r²SCAN+rVV10 run on Cu2TeI3Br3 (P1, triclinic) (remark: doubtful) finished: electron band mass = 0.54 m₀
SevenNet-l3i5 (machine-learned potential) run on Hf3AgCu2 (P4/mmm, tetragonal) finished: minimum optical phonon frequency ω_min at the Γ point (imaginary modes negative) = 54.73 cm^-1
SevenNet-l3i5 (machine-learned potential) run on AuRhS2 (R-3m, rhombohedral) finished: incompressibility = 106 GPa
r2SCAN run on Sr6ZrSe8 (Fm-3m, cubic) finished: volume = 31.7 A^3/atom
HSE06 run on Lu2AsBi (R-3m, rhombohedral), on the lattice of La2AsBi finished: density of states within about 0.2 eV of the Fermi energy = 0.067 states/eV per atom
HSE06+D3 run on Al2TeS4 (C2/m, monoclinic), on the lattice of Ga2TeS4 finished: average nearest-neighbor distance = 2.293 Å, mean distance between the aluminum site and the 4 closest atoms = 2.279 Å
r²SCAN+SOC run on Nb2Cr3Mo (R-3m, rhombohedral), -1% biaxial strain in the (0001) plane finished: volume = 14.5 A^3/atom
HSE06 run on HfOSe (P4/nmm, tetragonal) finished: computed minimum vertical band gap = 1.750 eV
PBEsol run on Ba2F5 (Ibam, orthorhombic) finished: density of states within about 0.4 eV of the Fermi energy = 0.964 states/eV per atom, Hill-averaged shear modulus GH = 25.80 GPa, VRH Young's modulus = 68.03 GPa, Poisson's ratio from the Hill-averaged bulk and shear moduli = 0.319, longitudinal wave velocity of the polycrystalline aggregate = 4.255 km/s, vt (polycrystal) = 2.196 km/s
DD-r²SCANH run on MgZn4S3Se2 (R3m, rhombohedral) finished: computed minimum vertical band gap = 3.184 eV
HSE06+BSE run on YAlO3 (P3m1, trigonal), -2% biaxial strain in the (0001) plane finished: refractive index at 589 nm including excitonic effects = 2.000 [experiment: unstrained YAlO3 (perovskite): refractive index 1.94 (emission peak 347 nm)]
r2SCAN run on Mg2Pb2SnS5 (R3m, rhombohedral), +2.4% uniaxial strain along [0001] finished: strain energy = 3.374 meV per atom, uniaxial stress σ (positive in tension) = 2.024 GPa
MACE-MPA-0 (machine-learned potential) run on SnGe2SeTe2 (Cm) finished: volume = 28.7 A^3/atom
r2SCAN run on Ta3In (P4/mmm, tetragonal), +2.4% uniaxial strain along [001], other dimensions held finished: basal-plane resistivity scaling figure of merit (ρ0λ) = 13.33 10⁻¹⁶ Ω m², ρ0 × λ (∥ c) = 33.01 10⁻¹⁶ Ω m², strain energy = 7.059 meV per atom, uniaxial stress σ (positive in tension) = 4.923 GPa
HSE06 run on NbPd4 (I4/m, tetragonal), -1.5% biaxial strain in the (001) plane (remark: without LO-TO splitting) finished: highest Γ-point phonon frequency = 207 cm^-1
r2SCAN run on Hf3VCN2 (I4mm, tetragonal) finished: heat of formation = -1.19 eV atom⁻¹